Computed values

| crystal | system | theory | remark | result |
|---|---|---|---|---|
| nickel at the coincidence-lattice interface of iridium (111) with the aluminum-terminated (0001) face of α-phase Al2O3 | one solute atom per 0.77 nm², with Al2O3 strained -1.1% and -1.1% to fit a 3:1 surface-cell match at 30° rotation | r²SCAN | not checked against measurements; an idealized interface, with no sites tried inside the Al2O3; the cell's two interfaces act on each other across the thin layer | ΔE_seg for the most stable segregation site, bulk Ir substitutional reference (negative = attractive) -0.32 eV |
| Ni at the Ir(111)/β-Si3N4(0001) coincidence interface | one solute atom per 1.60 nm², with Si3N4 strained 3.2% and 3.2% to fit a 25:3 surface-cell match at 30° rotation | GGA-PBEsol | not checked against measurements; an idealized interface, with no sites tried inside the Si3N4 | ΔE_seg for the most stable segregation site, bulk Ir substitutional reference (negative = attractive) -0.51 eV |
| fcc Ir Σ9 (221)[1-10] symmetrical tilt grain boundary with Ru impurity | substitutional at the most compressed Ir site, one solute per 0.89 nm² | r²SCAN | this method missed its lab check | segregation energy relative to a substitutional site in bulk Ir (negative = favorable segregation) 0.00 eV |
| Al impurity at a coherent Ir(111)–Ru(0001) interface | interfacial solute density of one atom per 0.77 nm², 1:1 surface cells in coincidence at 0°, ruthenium layer strained by 0.5% and 0.5% | RPBE | not checked against measurements; an idealized interface, with no sites tried inside the Ru | ΔE_seg for the most stable segregation site, bulk Ir substitutional reference (negative = attractive) 0.04 eV |